When the reaction Mg(C5H5)2(g) → MgC5H5* + C5H5* (dissociative adsorption; MgC5H5 goes to the P atom and C5H5 to the In atom) at two bonded surface atoms (bare In and bare P) on clean InP(110) surface (1.47 nm² slab cell) is calculated with ωB97M-V//r2SCAN+rVV10 (remark: not checked against measurements), the E_ads before reaction (negative = bound) is -1.29 eV and the energy of the product relative to the separated reactants is -0.87 eV. When the etch step (*Ge)(*Si)SiCl2 + Cl(g) → (*Si)SiCl3 + *Ge• (Cl• breaking the Si-Ge back bond, from the Si side; once the site has reacted with 1 Cl2; Ge in place of one of the site's Si neighbours) on Si(100)-(2×1), with one Cl on each dimer atom (1.18 nm² cell) is calculated with HSE06-D3(BJ)//r2SCAN+rVV10 with a ωB97M-V cluster correction (remark: not checked against measurements; includes the strain of a crowded layer; without the halogen atom's spin-orbit coupling), the E_ads before reaction (negative = bound) is -0.20 eV and the E(product) − E(separated reactants) is -2.73 eV. We ran rev-vdW-DF2//r2SCAN+rVV10 on the reaction O-H* + HfCl4 → O-HfCl3* + HCl (first ligand exchange) on GaAs(110) with OH on every surface Ga and H on every surface As, one per atom (1.35 nm² slab cell) (remark: not checked against measurements) and found that its E_ads before reaction (negative = bound) is -1.46 eV, its energy change on going from the separated reactants to the separated products is -0.81 eV, its reaction energy from separated reactants to adsorbed products, before desorption is -0.97 eV and its energy required to desorb the gaseous product is 0.17 eV. We ran rev-vdW-DF2//r2SCAN+rVV10 on the reaction GeH4(g) → GeH3* + H* (dissociative adsorption) at the two atoms of one dimer (bare Ge and bare Ge) on clean Ge(001)-2×1 with +1.5% in-plane biaxial strain (2.64 nm² slab cell) (remark: not checked against measurements) and found that its E_ads before reaction (negative = bound) is -0.31 eV and its energy of the product relative to the separated reactants is -1.31 eV. We ran HSE06-D3(BJ)//r2SCAN+rVV10 on the ligand transfer F* + HCl → Cl* + HF, which hands Cl to a top Al atom (originally bonded to 6 F) on α-AlF₃(011̄2) at the hexacoordinated surface site (lateral cell area of 1.92 nm²) (remark: not checked against measurements) and found that its E_ads before reaction (negative = bound) is -0.99 eV, its energy change of reaction, separated reactants to products after desorption is 0.25 eV, its reaction energy from the separated reactants to the adsorbed products, before desorption is -1.04 eV and its E_des(product) is 1.29 eV. When the ligand transfer O* + Hhfac → O-H* + hfac*, which hands hfac to a top Si atom (originally bonded to 4 O) on a-SiO₂ with 1.4 free OH/nm² (lateral cell area of 1.45 nm²) is calculated with RPBE//r2SCAN+rVV10 (remark: not checked against measurements; one patch of a glass that a learned potential made; the site is in a strained three-membered ring; the surface is metastable, as it has a lower form), the E_ads before reaction (negative = bound) is 0.10 eV. When the reaction AsH3(g) + H* → AsH2* + H2(g) (exchange with a surface group; the two bonds swap partners) at a surface Ge atom next to Ge on H-covered Si(001)-2×1 (2.36 nm² cell) is calculated with ωB97M-V//r2SCAN+rVV10 with a CCSD(T) cluster correction (remark: not checked against measurements), the E_ads before reaction (negative = bound) is -0.24 eV, the energy change on going from the separated reactants to the separated products is -0.49 eV, the reaction energy from separated reactants to adsorbed products, before desorption is -0.54 eV and the energy required to desorb the gaseous product is 0.06 eV. When the reaction N-Hf(C5H5)(NMe2)2* + NH3 → N-Hf(C5H5)(NH2)(NMe2)* + HNMe2 (co-reactant's ligand exchange; following N-H* + HfCp(NMe2)3 → N-Hf(C5H5)(NMe2)2* + HNMe2; the grafted Hf is bonded to one NH of the surface) on β-Si₃N₄(0001) surface with 6.0 NH₂/nm² and 6.0 NH/nm² (1.50 nm² slab cell) is calculated with ωB97M-V//r2SCAN+rVV10 (remark: not checked against measurements), the E_ads before reaction (negative = bound) is -0.33 eV, the energy change on going from the separated reactants to the separated products is 0.11 eV, the E_rxn at the most stable site found (separated products vs. separated reactants) is -0.13 eV, the reaction energy from separated reactants to adsorbed products, before desorption is 0.01 eV and the energy required to desorb the gaseous product is 0.10 eV. We ran rev-vdW-DF2//r2SCAN+rVV10 on the ligand transfer F* + AlCl3 → Cl* + AlFCl2, which hands Cl to a top Al atom (originally bonded to 3 O and 3 F) on fluorinated α-Al₂O₃(0001) with 15.3×10¹⁴ F/cm² (lateral cell area of 1.37 nm²) (remark: not checked against measurements) and found that its E_ads before reaction (negative = bound) is -0.31 eV and its ΔE_rxn (separated reactants → separated products, lowest-energy surface configuration found) is 0.86 eV. When the ligand transfer O* + SOCl2 → O-SOCl* + Cl*, which hands Cl to a top In atom (originally bonded to 5 O) on bare bixbyite In2O3(111) (1.78 nm² cell) is calculated with r2SCAN+rVV10 (remark: not checked against measurements), the E_ads before reaction (negative = bound) is -1.09 eV. When the reaction O-H* + AlEt3 → O-AlEt2* + C2H6 (first ligand exchange) on hydroxylated (1̄11) surface of monoclinic HfO₂, bearing 2.3 terminal and 2.3 bridging OH groups per square nanometre (1.31 nm² slab cell) is calculated with HSE06-D3(BJ)//r2SCAN+rVV10 (remark: not checked against measurements), the E_ads before reaction (negative = bound) is -2.26 eV and the E_rxn at the most stable site found (separated products vs. separated reactants) is -3.70 eV. When the reaction O-H* + SiMe3(NMe2) → O-SiMe3* + HNMe2 (first ligand exchange) on GaN(0001), with OH on three in four of the top Ga atoms and H2O on the rest (1.05 nm² cell) is calculated with ωB97M-V//r2SCAN+rVV10 (remark: not checked against measurements; the polar slab has an unscreened field), the E_ads before reaction (negative = bound) is -0.65 eV, the energy change on going from the separated reactants to the separated products is -0.63 eV, the reaction energy from separated reactants to adsorbed products, before desorption is -0.97 eV and the energy required to desorb the gaseous product is 0.34 eV. We ran RPBE//r2SCAN+rVV10 on the ligand transfer F* + TiCl4 → Cl* + TiFCl3, which hands Cl to a top Zn atom (originally bonded to 5 F) on ZnF₂ (110) (lateral cell area of 1.65 nm²) (remark: not checked against measurements) and found that its E_ads before reaction (negative = bound) is 0.17 eV, its energy change of reaction, separated reactants to products after desorption is -0.18 eV, its reaction energy from the separated reactants to the adsorbed products, before desorption is 1.60 eV and its E_des(product) is -1.78 eV. When the reaction Al(CH3)3(g) → Al(CH3)2* + CH3* (dissociative adsorption) at two neighbouring atoms of a step's edge (bare Si and bare Si) on otherwise H-terminated 4H-SiC(0001̄) with bilayer steps (2.62 nm² slab cell) is calculated with ωB97M-V//r2SCAN+rVV10 (remark: not checked against measurements; a structure isn't fully relaxed; its electronic state is in doubt), the E_ads before reaction (negative = bound) is -1.93 eV and the energy of the product relative to the separated reactants is -3.44 eV. When the reaction In(CH3)3(g) + H* → In(CH3)2* + CH4(g) (exchange with a surface group; the molecule's C atom bonds to the surface group's H atom, and the rest of the molecule stays on the surface) at a surface P atom on H-passivated In₀.₅Ga₀.₅P(001) with a 2×2 reconstruction (a single H on every dimer, surface cell of 1.28 nm²) is calculated with ωB97M-V//r2SCAN+rVV10 (remark: not checked against measurements; one random arrangement of the alloy), the E_ads before reaction (negative = bound) is -1.07 eV, the energy change on going from the separated reactants to the separated products is -1.22 eV, the reaction energy from separated reactants to adsorbed products, before desorption is -1.47 eV and the energy required to desorb the gaseous product is 0.26 eV. When the reaction (O)2Zr(C5H5)(NMe2)* + H2O → (O)2Zr(C5H5)(OH)* + HNMe2 (co-reactant's ligand exchange; following O-H* + ZrCp(NMe2)3 → O-Zr(C5H5)(NMe2)2* + HNMe2 and then O-H* + O-Zr(C5H5)(NMe2)2* → (O)2Zr(C5H5)(NMe2)* + HNMe2; the grafted Zr is bonded to three O of the surface) on hydroxylated monoclinic ZrO₂(1̄11) surface with a bridging OH density of 4.5 nm⁻² (1.33 nm² slab cell) is calculated with RPBE//r2SCAN+rVV10 (remark: not checked against measurements), the E_ads before reaction (negative = bound) is -0.45 eV, the energy change on going from the separated reactants to the separated products is -1.26 eV, the E_rxn at the most stable site found (separated products vs. separated reactants) is -1.26 eV, the reaction energy from separated reactants to adsorbed products, before desorption is -1.30 eV and the energy required to desorb the gaseous product is 0.04 eV. We ran rev-vdW-DF2//r2SCAN+rVV10 on the reaction SiCl2(g) + Cl* → SiCl3* (insertion in a surface bond) at a surface Si atom on Cl-covered Si(001)-2×1, with one P atom just under the site (2.36 nm² cell) (remark: not checked against measurements) and found that its E_ads before reaction (negative = bound) is -0.14 eV and its energy of the product relative to the separated reactants is -1.18 eV.